Calculated properties

Calculations on ScSe₂S (P2₁/m) with r2SCAN+rVV10 yield a density of 4.40 g/cm³, an energy above competing phases of 155 meV/atom, a cohesive energy of 4.35 eV/atom and a states at Fermi level of 0.42 per eV per atom.
Calculations on Cu₅Nb₂₄S₄₀ (Cm) with DFT-r2SCAN yield a shear modulus of 47 GPa and a Young's modulus of 117 GPa.
With DFT-r2SCAN, we obtain for the (105) surface plane of LuNi₂Ge₂ (I4/mmm) (spin-unpolarized) a work function of 4.21 eV.
Calculations on MgBeSn₂As₄ (I4̄) with r2SCAN+rVV10 yield an elongation of the equilibrium shape of 1.087, a flatness of the equilibrium shape of 1, a share of the equilibrium shape on its main form of face of 34 %, a mean surface energy of the equilibrium shape of 0.87 J/m², a formation energy of a 5 nm particle of -0.137 eV per atom and a sphericity of the equilibrium shape of 0.96.
Calculations on the point defect V_Se⁰ in RbSbSe₂ (P1̄) with r2SCAN+rVV10 yield a change of the net moment by a vacancy of 0.00 μB.
Calculations on hexagonal perovskite Ba₅Ta₄O₁₅ with r2SCAN (on a learned potential's structures, which DFT didn't relax again where its forces were small, with any size correction from that potential's own relaxations) yield a migration barrier for interstitial Cu along the easiest path of 1.721 eV.
Calculations on Ag₈In₈OTe₁₅ (C2) with HSEsol yield a formation energy of -0.38 eV/atom.
Calculations on HoPt₂Si₂ (P4/nmm) with DFT-r2SCAN (remark: 4f moments left out) yield a net magnetic moment of 0.00 μB/atom.
Calculations on CuCd2GaSe4 (I-4) with r2SCAN+rVV10 yield a formation energy of -0.63 eV/atom.
With r2SCAN+rVV10, we obtain for NiTh₄S₃ (I4/mmm) (remark: 73% if the elements aren't told apart) a share of the equilibrium shape on its main form of face of 49 %.
With DFT-r2SCAN, we obtain for the (102) surface plane of Lu₂Se₃ (Fddd) a surface energy of 0.64 J/m2.
Calculations on Ti₄MoC₄ (I4/m) with DFT-PBEsol yield a density of 5.68 g/cm³, an energy above competing phases of 42 meV/atom and a states at Fermi level of 0.44 per eV per atom.
Calculations on the (001) surface of Y4ZrN5 (I4/m) with DFT-r2SCAN yield a work function of 1.80 eV.
Calculations on Na₂Mo₂O₇ (P1̄) with DFT-r2SCAN yield a shear modulus of 23 GPa and a Young's modulus of 59 GPa.
With DFT-r2SCAN, we obtain for Ba₅BeIr₄O₁₈ (P1) a volume of 15.3 Å³/atom.
With DFT-r2SCAN, we obtain for Zr₂Ni₃Ga₅ (Ibam) (remark: the magnetic order is undecided) a largest atomic moment of 0.22 μB, a magnetisation of 0.02 T, a size of the spin polarisation at Fermi level of 14 % and a lead of parallel spins over the best other order of 0.0 meV per magnetic atom.